* trigonal WGeSi2O8 (space group P3m1): DFT (r2SCAN) m_h* (harmonic average over directions) 2.224 m0
* CdHgBr2I2 (space group Pmm2): PBE+D3(BJ)+SOC m_h* (harmonic average over directions) 0.508 m0